Calculated properties

| Crystal | Symmetry | Method | Remark | Energy relative to the composition-weighted average of ScPtSn and ScPdSn in their P6̄2m forms [meV/atom] |
|---|---|---|---|---|
| Sc3PdPt2Sn3 | P-62m | DFT (PBEsol) | doubtful: the cell and its end members may not have kept one structure | -7.876 |